Simulation summary

PBEsol gives the (010) surface of Al3As2Sb [Imm2] (18.6 Å film) a calculated smallest direct gap of 1.028 eV.
r2SCAN predicts that anatase IrO2 [I41/amd] has a unit-cell parameter a of 3.886 angstrom, a c-axis length of 9.577 angstrom, a density ρ of 10.30 g/cm³, a ⟨d$_{NN}$⟩ of 1.977 angstrom and a shortest nearest-neighbor distance of 1.977 angstrom. Measurements on IrO2 (P42/mnm) find a density of 11.7 g/cm³.
PET-OMAD-S+D3(BJ) (machine-learned potential) gives the $\mathrm{Ge_{Sb}}$ defect in Al$_2$AsSb [P3m1, no. 156] (sublattice concentration 1/9) a ΔE$_{sub}$ of 0.57 eV.
PBE gives the $\mathrm{W_{Nb}}$ defect in NbTaO$_5$ [Pm, no. 6] (sublattice concentration 1/4) a unit-cell parameter a of 3.856 angstrom, a lattice parameter b of 3.879 angstrom, a c-axis length of 6.848 angstrom, an average nearest-neighbor distance at the 6-coordinate dopant site of 1.960 angstrom and an atomic volume change ΔΩ/Ω$_0$ of -0.445 %.